{"compound": "Mn2Fe3Tl4", "space_group": "P-3m1", "system": "at 12 GPa", "method": "PBEsol+SOC", "electronic DOS in a window of about ±0.2 eV centered on the Fermi energy [states/eV per atom]": 0.695, "maximum site-projected spin moment [μB]": 3.184, "largest absolute orbital contribution to an atom's magnetic moment [μB]": 0.184}
{"compound": "Ta8Sb", "space_group": "I4/mmm", "method": "r²SCAN+SOC", "volume [Å³/atom]": 18.4}
{"compound": "Sc4ZrN5", "space_group": "I4/m", "system": "+1% biaxial strain in the (100) plane, other dimensions held", "method": "HSE06 hybrid DFT", "electronic DOS in a window of about ±0.2 eV centered on the Fermi energy [states/eV per atom]": 0.126, "energy difference ΔE with respect to the unstrained lattice [meV per atom]": 3.962, "mean biaxial stress (tension positive) [GPa]": 5.426}
{"compound": "ordered InSe0.5S0.5", "space_group": "P-6m2", "system": "+1% biaxial strain in the (0001) plane", "method": "r²SCAN+D4", "calculated lowest direct bandgap [eV]": 0.825}
{"compound": "TaNb2Mo4", "space_group": "R3m", "method": "GGA-PBEsol", "electronic DOS in a window of about ±0.2 eV centered on the Fermi energy [states/eV per atom]": 0.956}
{"compound": "Li2SnGeTe4", "space_group": "Cm", "method": "HSE06 hybrid DFT", "calculated lowest direct bandgap [eV]": 1.225, "direction-averaged hole mass mh (harmonic mean) [m0]": 0.424}
{"compound": "CsRbAgAs", "space_group": "P21/m", "method": "MACE-MPA-0 (machine-learned potential)", "bulk elastic modulus [GPa]": 15}
{"compound": "SrAu4Sb4", "space_group": "I4/m", "method": "GAM", "remark": "doubtful: it includes the strain energy of another functional's geometry", "E_f [eV atom⁻¹]": -0.06}
{"compound": "chalcopyrite zinc germanium arsenide", "space_group": "I-42d", "system": "+2.4% uniaxial strain along [100]", "observed": "unstrained ZnGeAs2 (I-42d): band gap 1.15 eV", "method": "vdW-DF", "remark": "doubtful: the gap is so narrow that the bands may be crossed or inverted", "calculated band gap [eV]": 0.06}
{"compound": "VWMoPd", "space_group": "P4mm", "system": "P4mm order with 43% unlike pairs", "method": "GGA-PBEsol", "volume [Å³/atom]": 14.6}
{"compound": "Y2FeO4", "space_group": "I4/mmm", "method": "GGA-PBEsol", "magnetic moment per atom [Bohr magnetons per atom]": 0.36}
{"compound": "Ba2SrCl6", "space_group": "P-62m", "system": "on the lattice of Ba2SrBr6", "method": "DD-RSH-CAM", "calculated band gap [eV]": 7.25}